Calculated properties

[optB86b-vdW] CoMn₄Ni₄Pt in #83 (remark: not the ground state): net magnetization = 1.56 μ_B/atom
[DFT (PBEsol)] B₄CoFe₇ in #38: net magnetization = 1.02 μ_B/atom
[HSE06 hybrid DFT] AuCrPPt₄ in #123, using the CrPt₄CoP cell parameters: net magnetization = 0.60 μ_B/atom
[DFT (PBEsol)] FeIr₃ in #221, [001] axis strained uniaxially by +1.6%: net magnetization = 0.00 μ_B/atom
[r2SCAN+rVV10] Al₄MnRh₂ in #123, using the MnRh₂Cd₄ cell parameters: net magnetization = 0.00 μ_B/atom
[DFT-LDA] Cr₂HfN₅Ti₂ in #166 (remark: not the ground state): net magnetization = 0.45 μ_B/atom
[DFT-LDA] Br₆CdCrK in #149, +1% equibiaxial strain in (0001): net magnetization = 0.33 μ_B/atom
[DFT (PBEsol)] Al₂CoCu₄ in #107: net magnetization = 0.22 μ_B/atom
[OFR2] EuO₆SrTi₂ in #121: net magnetization = 0.69 μ_B/atom
[rVV10] PbFe4As10O22 in P-1 (remark: not the ground state): net magnetization = 0.54 μ_B/atom
[GAM] CuFeGe in #63: net magnetization = 0.00 μ_B/atom
[rMGGAC] La2Rh4FeBi3 in P-4m2 (remark: not the ground state): net magnetization = 0.35 μ_B/atom
[SOGGA] Ni₇Si in #225, [111] axis strained uniaxially by -1.2%: net magnetization = 0.30 μ_B/atom
[r2SCAN+rVV10] Cu₂MnPt₂ in #166 (remark: not the ground state): net magnetization = 0.80 μ_B/atom
[r2SCAN meta-GGA] O₄SnV in #109, ++−− spin pattern: net magnetization = 0.00 μ_B/atom
[DFT (PBEsol)] Hf2Pt3Mn3 in Pmmm: net magnetization = 1.08 μ_B/atom